formula, system, method, remark, molecular adsorption energy (negative if bound) [eV]
amorphous Al2O3 with 7.2 OH per nm², "Mo(C6H6)2 adsorbed on a full inhibitor layer of bis(dimethylamino)dimethylsilane (bound by SiMe2(NMe2)2 + H* → SiC4H12N* + C2H7N; 1.8 per nm²), 1.11 nm² cell", HSE06-D3(BJ)//r2SCAN+rVV10, not checked against measurements; a structure isn't fully relaxed; one patch of a glass that a learned potential made; the slab has a lower form, -0.66
amorphous Si3N4 with surface densities of 4.3 NH2 and 4.3 NH per nm², "bis(cyclopentadienyl)cobalt adsorbed, in-plane cell area 1.16 nm²", r2SCAN+rVV10, not checked against measurements; one patch of a glass that a learned potential made; the slab has a lower form, -0.74
"Cu (111), bare", "H2 adsorbed on a full inhibitor layer of pivalic acid (bound by tBuCOOH → C5H9O2* + ½ H2; 3.4 per nm²), in-plane cell area 1.48 nm²", optB88-vdW//r2SCAN+rVV10, r2SCAN+rVV10 missed its lab check on layers' densities and losses, -0.13
bare Ru(0001), "tricarbonyl(2,3-dimethylbutadiene)ruthenium adsorbed on a full inhibitor layer of (dimethylamino)trimethylsilane (bound by SiMe3(NMe2) → SiC5H14N* + ½ H2; 1.9 per nm²), 1.57 nm² cell", rev-vdW-DF2//r2SCAN+rVV10, not checked against measurements; it binds more strongly between the inhibitors, -0.45
"SiOCH, modeled as methylated amorphous SiO2 with 2.8 Si-CH3 and 1.4 OH per nm²", "bis(ethylcyclopentadienyl)ruthenium adsorbed on a full inhibitor layer of bis(dimethylamino)dimethylsilane (bound by SiMe2(NMe2)2 + H* → SiC4H12N* + C2H7N; 0.7 per nm²), in-plane cell area 1.45 nm²", r2SCAN+rVV10, not checked against measurements; one patch of a glass that a learned potential made; the slab may have a lower form, -0.76
bare Mo(110), "pivalic acid adsorbed, 1.12 nm² cell", RPBE//r2SCAN+rVV10, not checked against measurements, -0.31
"W (110), bare", "tetrakis(dimethylamido)hafnium adsorbed on a full inhibitor layer of butyl(dimethylamino)dimethylsilane (bound by SiMe2(nBu)(NMe2) → SiC8H20N* + ½ H2; 2.0 per nm²), less one molecule per cell,, in-plane cell area 1.48 nm²", rev-vdW-DF2//r2SCAN+rVV10, not checked against measurements, -0.72
clean (100) surface of TiN, "tricarbonyl(cycloheptatriene)molybdenum adsorbed on a full inhibitor layer of acetic acid (bound by AcOH → C2H3O2* + ½ H2; 5.6 per nm²), in-plane cell area 1.78 nm²", r2SCAN+rVV10, not checked against measurements, -0.64
"NH2/NH3-terminated AlN(0001), with NH2 on 3/4 and NH3 on 1/4 of the topmost Al atoms", "(benzene)(1,3-cyclohexadiene)ruthenium adsorbed, in-plane cell area 1.00 nm²", optB88-vdW//r2SCAN+rVV10, not checked against measurements; the polar slab has an unscreened field, -0.75
amorphous WO3 with 4.1 OH/nm² (model of the native oxide on W), "MoOF4 adsorbed, in-plane cell area 1.46 nm²", HSE06-D3(BJ)//r2SCAN+rVV10, not checked against measurements; one patch of a glass that a learned potential made, -1.00
"wz-CoO(0001) with 5.7 bridging OH nm⁻², as a model of the native oxide on cobalt", "tricarbonyl(2,3-dimethylbutadiene)ruthenium adsorbed, in-plane cell area 1.40 nm²", r2SCAN+rVV10, not checked against measurements, -0.79
"hydroxylated (-111) surface of monoclinic ZrO2, with 4.5 bridging OH groups per nm²", "MoCl5 adsorbed on a full inhibitor layer of trimethoxy(propyl)silane (bound by Si(nPr)(OMe)3 + H* → SiC5H13O2* + CH4O; 2.3 per nm²), in-plane cell area 1.33 nm²", optB88-vdW//r2SCAN+rVV10, not checked against measurements; includes a rearrangement of the surface, -0.56
"a-Si2N2O with NH2, OH and NH surface densities of 1.7, 3.4 and 3.4 nm⁻²", "bis(ethylcyclopentadienyl)ruthenium adsorbed, in-plane cell area 1.18 nm²", r2SCAN+rVV10, not checked against measurements; one patch of a glass that a learned potential made; the slab has a lower form, -0.97
Cl-terminated Si0.5Ge0.5(100)-(2×1) (one Cl per dimer atom), "SiH2Cl2 adsorbed, in-plane cell area 1.22 nm²", r2SCAN+rVV10, not checked against measurements; one random arrangement of the alloy, -0.25
O-bound Ru(CO)3(TMM·H) complex from the reaction of Ru(TMM)(CO)3 (TMM = trimethylenemethane) with surface O-H on amorphous Ta2O5 having 4.7 OH per nm², "H2 adsorbed, in-plane cell area 1.27 nm²", r2SCAN+rVV10, not checked against measurements; one patch of a glass that a learned potential made; the slab has a lower form, -0.30
amorphous HfO2 film surface with an areal OH density of 6.7/nm², "HfCl4 adsorbed on a full inhibitor layer of butylamine (bound by BuNH2 + OH* → C4H10N* + H2O; 4.2 per nm²), in-plane cell area 1.19 nm²", r2SCAN+rVV10, not checked against measurements; it binds more strongly between the inhibitors; one patch of a glass that a learned potential made, -0.78